First-principles data

r2SCAN+rVV10 run on one V atom on free-standing monolayer 1H-MoSe2 with two Se vacancies, one in each face and as close as they can be, where it lands finished: electrons lost by V according to Bader charge analysis = 0.82 e, Hirshfeld spin population of V, N↑ − N↓ = 1.41 Bohr magnetons, total magnetisation = 1 Bohr magnetons, shortest V-Mo distance = 2.49 Å
HSE06 run on 4H-SiC, Ti-for-C substitution, Wyckoff 2b site, 4-fold coordinated by Si, mean neighbour distance 1.88 Å finished: d_min(Ti–Si), q = 0 = 2.17 Å, off-center displacement of Ti (charge state 0) = 1.27 Å, d_min(Ti–Si), q = -1 = 2.17 Å, off-center displacement of Ti (charge state -1) = 1.17 Å
LAK on r2SCAN geometries run on amorphous 1:3:2 indium-gallium-zinc oxide, O atom (bonded to 1 Ga and 2 Zn; 2.59 Å from the defect) at interstitial H (charge -1; as a hydroxyl; nearest metals Ga at 2.3 Å, Zn at 2.6 Å, Ga at 2.7 Å, Zn at 2.9 Å and Zn at 3.3 Å) (remark: such values missed their lab check; a learned potential made the glass; metals trap two of the electrons, and in HSE06 such forms are almost never as stable as charge +1) finished: NQCC C_Q for ¹⁷O = 4.70 MHz
r2SCAN+rVV10 run on one Li atom on a free-standing h-BN monolayer with a four-atom vacancy (one B atom plus its three nearest neighbors removed), at the site where it adsorbs (remark: this method missed its lab check) finished: normal distance to the central plane of the 2D layer = 0.02 Å